Computed values

1. Si (Fd-3m) with Ga on 0.781% of the Si sites (3.9×10²⁰ cm⁻³), periodic array of neutral dopants, at the undoped r2SCAN lattice, no spin-orbit coupling: LAK on r2SCAN geometries (remark: not checked against measurements) EV − EF 0.157 eV, CBM position above EF 1.230 eV
2. Si-doped InAs (F-43m, 2.8×10²⁰ cm⁻³, 1.56% of As sites substituted), neutral dopant repeated periodically, cell clamped at the dopant-free r2SCAN+rVV10 lattice, SO coupling ignored: LAK on r2SCAN geometries (remark: not checked against measurements) E_VBM − EF of the pure host at equal hole concentration with a homogeneous compensating background charge 0.111 eV
3. In-doped Ge (Fd-3m, 8.1×10²⁰ cm⁻³, 1.85 at.% substitutional In), periodic charge-neutral doping, pristine r2SCAN lattice constants, SOC not included, using the L-valley conduction band edge: TASK on r2SCAN geometries (remark: not checked against measurements) E_VBM − EF of the pure host at equal hole concentration with a homogeneous compensating background charge 0.400 eV
4. SiGe:Ga (F-43m, [Ga] = 1.5×10²¹ cm⁻³, 6.25% of the Si sublattice), periodically doped ordered alloy, neutral impurities, r2SCAN cell parameters from before doping, excluding SOC: HSE06 on r2SCAN geometries (remark: not checked against measurements) Fermi level depth below the valence band maximum (undoped host, rigid-band approximation, same hole concentration) 0.446 eV, Fermi-level density of states N(EF) for the same number of holes in rigid host bands 5.4e+21 per eV per cm³